First-principles data

Sc3CoGa3Ge2 (space group P-62m), ε_[1-100] = -0.75%, uniaxial by AM05 => theoretical energy gap 0.00 eV
IrCoRhAl4 (space group Amm2), (001) plane strained biaxially by +2% by DFT-LDA => DOS within ~0.2 eV of EF 0.472 states/eV per atom
In2AlAs3 (space group Cm) by SevenNet-0 (machine-learned potential) => Debye temperature from elastic constants 230.8 K
BaTa2Se2S4 (space group Cm) by evGW0@r²SCAN => theoretical energy gap 2.10 eV
Al4PAs3 (space group Amm2) by optB88-vdW => V/N 23.2 Å³ per atom
TiWNiAl5 (space group P2), ε_[010] = -1.5%, uniaxial by rSCAN => DOS within ~0.2 eV of EF 0.552 states/eV per atom
Fe3Rh2PdNi6 (space group Pmm2) by MACE-MPA-0 (machine-learned potential) => lowest zone-center optical phonon frequency (negative if imaginary) 95.28 cm^-1
Mg2AsN3 (space group Cmc21), +1.12% shear strain between [100] and [001] by hybrid DFT (HSE06) => theoretical energy gap 4.15 eV
Ag2AsOF5 (space group Imm2) by DD-RSH-CAM => theoretical energy gap 6.49 eV
CuCo5 (space group Cmmm), +2.25% (100) biaxial strain, out-of-plane dimension fixed by MEAM (force field) => strain energy 13.11 meV atom⁻¹, average in-plane normal stress (+ tensile, − compressive) 6.489 GPa
Pd5Cu3 (space group P4/mmm) by r²SCAN+D3(BJ)-ATM => DOS within ~0.2 eV of EF 0.952 states/eV per atom
TiC (space group P-6m2), on the lattice of MoC by DFT-LDA (remark: doubtful) => mean magnitude of the group velocity on the Fermi surface 2.937 10⁵ m/s
MoPd3Si5 (space group P3m1) by mBEEF => enthalpy of formation -0.08 eV/atom
FrKLaAgCl6 (space group F-43m) by DFT (PBEsol) (remark: without LO-TO splitting) => top zone-centre optical mode 291 cm^-1
MgRePd6 (space group I4mm) by DFT (r2SCAN) => V/N 15.0 Å³ per atom
Hf4TiMo (space group Amm2), P = 4 GPa by hybrid DFT (HSE06) => DOS within ~0.2 eV of EF 0.742 states/eV per atom